Computed values

platinum(IV) sulfide (PtS₂), 2D sheet by GFN1-xTB (tight binding) => mean in-plane stiffness (2D Young's modulus) 50.72 N/m
molybdenum(IV) telluride (MoTe₂), 2D sheet by PBE => mean in-plane stiffness (2D Young's modulus) 78.30 N/m
ZrSeTe, 2D sheet by PET-OMat-S (machine-learned potential) => mean in-plane stiffness (2D Young's modulus) 29.69 N/m
tungsten telluride (WTe₂), 2D sheet by PBEsol => mean in-plane stiffness (2D Young's modulus) 95.91 N/m
lead(II) selenide (PbSe), 2D sheet by PET-MAD-S 1.6 (machine-learned potential) => mean in-plane stiffness (2D Young's modulus) 41.25 N/m
tin(II) selenide (SnSe), 2D sheet by PBEsol => mean in-plane stiffness (2D Young's modulus) 48.33 N/m
MoSSe, 2D sheet by PBE => mean in-plane stiffness (2D Young's modulus) 113.2 N/m
gallium(III) nitride (GaN), 2D sheet by PET-MAD-S 1.6+D3(BJ) (machine-learned potential) => mean in-plane stiffness (2D Young's modulus) 117.5 N/m